Computed values

We ran HSE06+D3(BJ) on neutral Ga on the S site in rhombohedral Ga2 S1 Se1 (R-3m) (32-atom cell) (remark: doubtful) and found that its total magnetization of the cell is 0.000 μ_B and its maximum local spin moment is 0.000 μ_B.
We ran DFT-PBEsol on trigonal Rh2 Sc3 (P-3m1) (remark: without LO-TO splitting) and found that its highest optical phonon frequency at Γ is 238 1/cm.
We ran LAK on hexagonal Fe1 In2 Ti6 (P-62m) and found that its mean density of states in a window of roughly ±0.4 eV centred on E_F is 1.024 states/eV per atom.
When Pb on the Si site in hexagonal O2 Si1 (P6322) (1 in 12) is calculated with DFT-HSE06, the substitution energy is 7.98 eV.